$\mathrm{P_{N}}$ in gallium(III) nitride (charge 0, C3v symmetry, local vibrational mode: the highest of 2, 2-fold degenerate, in a phonon gap) was studied in r2SCAN, where its proportion of the vibrational mode's kinetic energy localised on the phosphorus of the defect equals 0.73, its mode KE fraction on one Ga at 2.20 Å from defect P (max. of 3 values) equals 0.09, its kinetic energy distribution (KED) fraction for one gallium atom 2.21 Å from the defect's phosphorus equals 0.07, its fraction of the mode's kinetic energy on a Ga atom 2.20 Å from the defect's P atom (2nd largest fraction among 3 such atoms) equals 0.03 and its fraction of the mode's kinetic energy on a Ga atom 2.20 Å from the defect's P atom (3rd largest fraction among 3 such atoms) equals 0.03.
Within r2SCAN, the $\mathrm{H_{i}}$-$\mathrm{O_{i}}$ complex in silicon (charge -1, Cs symmetry, local vibrational mode: the 3rd highest of 5, a bend or wag of H across its bond to Si) (remark: less sure, as it changed much in a smaller cell) is found to have a proportion of the vibrational mode's kinetic energy localised on the hydrogen of the defect of 0.97 and an angle between ⟨110⟩ and the displacement of the defect H atom of 0 deg.
Within r2SCAN, the $\mathrm{P_{Si}}$-$\mathrm{C_{i}}$ complex in 4H-silicon carbide (4H polytype, charge 0, Cs symmetry, local vibrational mode: the 4th highest of 4, mostly of atoms other than the defect's C and P, in a phonon gap) is found to have a kinetic energy distribution (KED) fraction for one carbon atom 1.83 Å from the defect's phosphorus of 0.27, a fraction of the mode's kinetic energy on a nearby C atom of 0.24, a proportion of the vibrational mode's kinetic energy localised on the phosphorus of the defect of 0.06, a fraction of the mode's kinetic energy on one C atom 1.40 Å from the defect C atom of 0.03, a proportion of the vibrational mode's kinetic energy localised on the carbon of the defect of 0.03 and a kinetic energy distribution (KED) fraction for one silicon atom 1.99 Å from the defect's carbon of 0.03.
Within r2SCAN, the $\mathrm{N_{O}}$-$\mathrm{F_{i}}$ complex in quartz (silicon dioxide) (space group P3$_{2}$21) (charge 0, C1 symmetry, local vibrational mode: the only one, shared by the defect's N and F, in a phonon gap) is found to have a proportion of the vibrational mode's kinetic energy localised on the nitrogen of the defect of 0.57, a proportion of the vibrational mode's kinetic energy localised on the fluorine of the defect of 0.35, a kinetic energy distribution (KED) fraction for one silicon atom 1.71 Å from the defect's nitrogen of 0.03 and an angle between the c axis and the displacement of the defect N atom of 63 deg.
$\mathrm{O_{i}}$ in IGZO (space group P2/m) (Ga and Zn ordered in rows, charge 0, C1 but nearly Cs symmetry, local vibrational mode: the only one, mainly a stretch of O-O) was studied in r2SCAN, where its mode kinetic energy fraction on O at 1.45 Å from the defect's O equals 0.54 and its proportion of the vibrational mode's kinetic energy localised on the oxygen of the defect equals 0.46.
Within r2SCAN, the $\mathrm{B_{Ge}}$-$\mathrm{H_{i}}$ complex in zinc-blende Si$_{0.5}$Ge$_{0.5}$ (an ordered alloy, charge 0, C3v symmetry, local vibrational mode: the 4th highest of 6, a bend or wag of H across its bonds to B and Si, 2-fold degenerate) is found to have a proportion of the vibrational mode's kinetic energy localised on the hydrogen of the defect of 0.80, a mode KE fraction on one Si at 2.08 Å from defect B (max. of 3 values) of 0.06, a fraction of the mode's kinetic energy on a Si atom 2.08 Å from the defect's B atom (2nd largest fraction among 3 such atoms) of 0.06 and a fraction of the mode's kinetic energy on a Si atom 2.08 Å from the defect's B atom (3rd largest fraction among 3 such atoms) of 0.06.
Within r2SCAN, O on S's site next to a vacancy of S in 2H-MoS2 (space group P63/mmc) (2H polytype, at the measured lattice, charge 0, C3v symmetry, local vibrational mode: the highest of 2) is found to have a proportion of the vibrational mode's kinetic energy localised on the oxygen of the defect of 0.81, a mode KE fraction on one Mo at 2.04 Å from defect O (max. of 3 values) of 0.05, a fraction of the mode's kinetic energy on a Mo atom 2.04 Å from the defect's O atom (2nd largest fraction among 3 such atoms) of 0.05, a fraction of the mode's kinetic energy on a Mo atom 2.04 Å from the defect's O atom (3rd largest fraction among 3 such atoms) of 0.05 and an angle between the c axis and the displacement of the defect O atom of 0 deg.
The $\mathrm{H_{i}}$-$\mathrm{O_{i}}$ complex in bixbyite indium sesquioxide (charge -1, C3 symmetry, local vibrational mode: the 3rd highest of 5, 2-fold degenerate) was studied in r2SCAN, where its kinetic energy distribution (KED) fraction of the mode for O at 2.43 Å from the defect O (higher-share atom of 2) equals 0.24, its mode localization by kinetic energy fraction on the more weakly participating of 2 O neighbors 2.43 Å from the defect's O equals 0.24, its mode kinetic energy fraction on O at 2.42 Å from the defect's O equals 0.22, its proportion of the vibrational mode's kinetic energy localised on the oxygen of the defect equals 0.13 and its proportion of the vibrational mode's kinetic energy localised on the hydrogen of the defect equals 0.02.
Within r2SCAN, the $\mathrm{C_{Si}}$-$\mathrm{Ge_{Si}}$ complex in beta-silicon nitride (charge 0, Cs symmetry, local vibrational mode: the 2nd highest of 4, in a phonon gap) is found to have a proportion of the vibrational mode's kinetic energy localised on the carbon of the defect of 0.30, a fraction of the mode's kinetic energy on one N atom 1.56 Å from the defect C atom of 0.18, a fraction of the mode's kinetic energy on one N atom 1.50 Å from the defect C atom of 0.15, a KE(N)/KE(mode) for N at 1.54 Å from defect C (higher ratio of 2 such atoms) of 0.05, a proportion of the vibrational mode's kinetic energy carried by an N neighbour 1.54 Å away from the C of the defect (lesser share of 2 such neighbours) of 0.04 and an angle between the c axis and the displacement of the defect C atom of 90 deg.
Within r2SCAN, the $\mathrm{O_{As}}$-$\mathrm{H_{i}}$ complex in aluminum arsenide (charge 0, Cs symmetry, local vibrational mode: the 5th highest of 10 found about its light atoms) (remark: further local modes may be missing) is found to have a proportion of the vibrational mode's kinetic energy localised on the oxygen of the defect of 0.51, a KE(Al)/KE(mode) for Al at 1.88 Å from defect O (higher ratio of 2 such atoms) of 0.20, a proportion of the vibrational mode's kinetic energy carried by an Al neighbour 1.88 Å away from the O of the defect (lesser share of 2 such neighbours) of 0.20 and an angle between ⟨100⟩ and the displacement of the defect O atom of 21 deg.
A vacancy of O next to interstitial H in alpha-Al2O3 (space group R-3c) (charge -1, C1 symmetry, local vibrational mode: the 3rd highest of 3) was studied in r2SCAN, where its proportion of the vibrational mode's kinetic energy localised on the hydrogen of the defect equals 0.75, its fraction of the mode's kinetic energy on a nearby O atom equals 0.07 and its angle between the c axis and the displacement of the defect H atom equals 64 deg.
The $\mathrm{H_{i}}$-$\mathrm{H_{i}}$ complex in anatase (titania) (charge +2, C2h symmetry, local vibrational mode: the 4th highest of 4, shared by the defect's H and H) was studied in r2SCAN (remark: may lie within the host's longitudinal optical band), where its fractional contribution of one of the defect's two hydrogen atoms to the kinetic energy of the mode equals 0.50, its proportion of the vibrational mode's kinetic energy carried by the other atom of the defect's H pair equals 0.39, its fraction of the mode's kinetic energy on one O atom 0.98 Å from the defect H atom equals 0.02 and its angle between the c axis and the displacement of one of the two H atoms in the defect equals 86 deg.
N on Se's site next to interstitial H in 2H-WSe2 (space group P63/mmc) (2H polytype, at the measured lattice, charge 0, C3v symmetry, local vibrational mode: the 5th highest of 5, mostly of atoms other than the defect's H and N, in a phonon gap) was studied in r2SCAN, where its mode KE fraction on one W at 2.10 Å from defect N (max. of 3 values) equals 0.25, its fraction of the mode's kinetic energy on a W atom 2.10 Å from the defect's N atom (2nd largest fraction among 3 such atoms) equals 0.20 and its fraction of the mode's kinetic energy on a W atom 2.10 Å from the defect's N atom (3rd largest fraction among 3 such atoms) equals 0.19.
Within r2SCAN, Si on Hf's site next to Sn on Hf's site in monoclinic HfO2 (space group P21/c) (charge 0, C1 symmetry, local vibrational mode: the highest of 3, mainly a stretch of O-Si) is found to have a fraction of the mode's kinetic energy on one O atom 1.65 Å from the defect Si atom of 0.57, a proportion of the vibrational mode's kinetic energy localised on the silicon of the defect of 0.29 and a fraction of the mode's kinetic energy on one O atom 1.67 Å from the defect Si atom of 0.03.
Within r2SCAN, the $\mathrm{V_{N}}$-$\mathrm{H_{i}}$ complex in aluminum nitride (charge +2, C3v symmetry, local vibrational mode: the only one, 2-fold degenerate) (remark: the H fills the vacancy) is found to have a proportion of the vibrational mode's kinetic energy localised on the hydrogen of the defect of 0.78.
F on O's site next to interstitial H in HfSiO4 (space group I41/amd) (charge 0, C1 symmetry, local vibrational mode: the highest of 4, mainly a stretch of Si-H) was studied in r2SCAN, where its proportion of the vibrational mode's kinetic energy localised on the hydrogen of the defect equals 0.97, its kinetic energy distribution (KED) fraction for one silicon atom 1.45 Å from the defect's hydrogen equals 0.03 and its angle between the c axis and the displacement of the defect H atom equals 73 deg.
The $\mathrm{P_{Si}}$-$\mathrm{H_{i}}$ complex in sinoite (disilicon dinitride oxide) (charge 0, C1 symmetry, local vibrational mode: the 3rd highest of 4, a bend or wag of H across its bond to P) was studied in r2SCAN (remark: may lie within the host's longitudinal optical band), where its proportion of the vibrational mode's kinetic energy localised on the hydrogen of the defect equals 0.87, its fraction of the mode's kinetic energy on one N atom 1.70 Å from the defect P atom equals 0.06 and its fraction of the mode's kinetic energy on one N atom 1.71 Å from the defect P atom equals 0.05.
$\mathrm{H_{i}}$ in m-zirconium oxide (charge +1, C1 symmetry, local vibrational mode: the 2nd highest of 2, a bend or wag of H across its bond to O) was studied in r2SCAN, where its proportion of the vibrational mode's kinetic energy localised on the hydrogen of the defect equals 0.88 and its fraction of the mode's kinetic energy on one O atom 0.98 Å from the defect H atom equals 0.06.
Within r2SCAN, the $\mathrm{Be_{In}}$-$\mathrm{H_{i}}$ complex in indium(III) phosphide (charge 0, C3v symmetry, local vibrational mode: the 7th highest of 7 found about its light atoms, mostly of atoms other than the defect's H and Be, in a phonon gap) (remark: further local modes may be missing) is found to have a kinetic energy distribution (KED) fraction for one phosphorus atom 1.42 Å from the defect's hydrogen of 0.70, a mode kinetic energy fraction on the top contributor of 3 nearby In atoms of 0.08, a modal KE fraction (nearby In, 2nd highest value of 3) of 0.07, a fractional contribution of a nearby indium atom to the kinetic energy of the mode (3rd highest of 3 such contributions) of 0.07 and a proportion of the vibrational mode's kinetic energy localised on the hydrogen of the defect of 0.02.